Calculated properties

| Formula | Space group | Functional | Remark | Result | lab value |
|---|---|---|---|---|---|
| cesium copper sulfide (Cs₃CuS₂) | R-3c | HSE | - | computed least direct gap 3.04 eV; computed band gap with spin-orbit coupling 3.03 eV | - |
| cesium lutetium copper selenide (CsLu₂CuSe₄) | Cmcm | HSE | - | computed least direct gap 2.07 eV; computed band gap with spin-orbit coupling 1.82 eV | - |
| skutterudite Co₂Ge₃Se₃ | - | HSE | - | computed least direct gap 1.28 eV; computed band gap with spin-orbit coupling 1.15 eV | - |
| copper vanadium molybdenum oxide (Cu₁₅VMo₈O₃₂) | P1 | HSE | - | computed least direct gap 2.14 eV | - |
| Cu₂Ga₂TeSe₃ | C2 | HSE | - | computed least direct gap 1.30 eV; computed band gap with spin-orbit coupling 1.19 eV | - |
| YInTe2 | R-3m | HSE | - | computed least direct gap 1.36 eV; computed band gap with spin-orbit coupling 0.34 eV | - |
| tin niobium oxide (SnNb₂O₆) | Pnma | HSE | - | computed least direct gap 2.53 eV | - |
| scheelite-type YVO4 | I41/a | r2SCANh | - | computed least direct gap 4.15 eV; density 4.81 g/cm³; energy above competing phases 25 meV/atom | YVO4 (I41/amd): band gap = 3.8 eV; YVO4 (wakefieldite, I41/amd): density = 4.21 g/cm³ (synthetic) |
| K₂GeTe₄ | P2₁/c | HSE | - | computed least direct gap 1.83 eV; computed band gap with spin-orbit coupling 1.64 eV | - |
| PrZr₆Sb₇O₂₄ | P1 | HSE | 4f levels left out | computed least direct gap 3.85 eV; computed band gap with spin-orbit coupling 3.75 eV | - |
| bismuth gallium oxide (Bi₃Ga₅O₁₂) | Ia-3d | HSE | - | computed least direct gap 4.55 eV; computed band gap with spin-orbit coupling 3.77 eV; density 7.89 g/cm³ | - |
| SmSb₃Se₆ | P2₁/m | HSE | 4f levels left out | computed least direct gap 1.13 eV; computed band gap with spin-orbit coupling 1.00 eV | - |